Q: What does DD-RSH-CAM give for P in an interstitial position in rock-salt PbSe (remark: this charge state isn't settled)?
A: The d_min(P–Se), q = +3 is 2.23 angstrom, the d_min(P–Se), q = 0 is 2.18 angstrom and the d_min(P–Se), q = -1 is 2.20 angstrom.